Calculated properties

With DFT-HSE06, we obtain for cubic Nb1 O24 Pb8 Ti7 (Pm-3m) a largest atomic magnetic moment of 0.06 μ_B and a magnetisation μ0M of 0.01 T.
With r²SCAN+D4, we obtain for monoclinic P8 S16 Se7 W1 Zn8 (Cm) a largest atomic magnetic moment of 1.12 μ_B, a magnetisation μ0M of 0.00 T and an energetic preference for ferromagnetism over the lowest-lying alternative ordering of -2 meV per magnetic atom.
With DFT-r2SCAN, we obtain for tetragonal Ag1 Pd8 (I4/mmm) (remark: the magnetic order is undecided) a largest atomic magnetic moment of 0.25 μ_B, a magnetisation μ0M of 0.16 T, a magnitude of the spin polarization at the Fermi level of 25 % and an energetic preference for ferromagnetism over the lowest-lying alternative ordering of 1 meV per magnetic atom.
With DFT-r2SCAN, we obtain for triclinic Mo3 Nb8 O32 Rh1 (P1) (remark: the magnetic order is undecided) a largest atomic magnetic moment of 0.87 μ_B, a magnetisation μ0M of 0.06 T and an energetic preference for ferromagnetism over the lowest-lying alternative ordering of 0.0 meV per magnetic atom.
Calculations on Ta2MnAl3 (R-3m) with DFT-r2SCAN yield a largest atomic magnetic moment of 2.91 μ_B, a magnetisation μ0M of 0.00 T, a magnitude of the spin polarization at the Fermi level of 0.00 % and an energetic preference for ferromagnetism over the lowest-lying alternative ordering of -13 meV per magnetic atom.
Calculations on RaCoO3 (C2/m) with DFT-r2SCAN (remark: the magnetic order is undecided) yield a largest atomic magnetic moment of 0.80 μ_B, a magnetisation μ0M of 0.18 T and an energetic preference for ferromagnetism over the lowest-lying alternative ordering of 2 meV per magnetic atom.
With DFT-r2SCAN, we obtain for monoclinic Mn1 O7 Sb1 Y2 (C2/m) a largest atomic magnetic moment of 3.34 μ_B, a magnetisation μ0M of 0.00 T and an energetic preference for ferromagnetism over the lowest-lying alternative ordering of -1.7 meV per magnetic atom.
With r²SCAN+rVV10, we obtain for triclinic As7 Bi8 Mo1 S24 (P1) a largest atomic magnetic moment of 1.78 μ_B, a magnetisation μ0M of 0.00 T and an energetic preference for ferromagnetism over the lowest-lying alternative ordering of -7 meV per magnetic atom.